Computed values

formula	symmetry	system	theory	remark	mean phonon-defect scattering rate (2 THz) [ns⁻¹]	mean phonon-defect scattering rate (3 THz) [ns⁻¹]	mean phonon-defect scattering rate (4 THz) [ns⁻¹]	mean phonon-defect scattering rate (6 THz) [ns⁻¹]	mean phonon-defect scattering rate (8 THz) [ns⁻¹]	mean phonon-defect scattering rate (12 THz) [ns⁻¹]
4H-SiC	P63mc	B on Si's site, 4H polytype, hexagonal (h) Si site, charge -1, no free-carrier scattering, 1e20 defects/cm³	HSE06 (partly with r2SCAN force constants) + T-matrix and Boltzmann transport	the same calculation in r2SCAN missed its lab check on dopants that give free carriers; the defect's scattering is probably a little low	0.032	0.16	0.48	2.5	12	75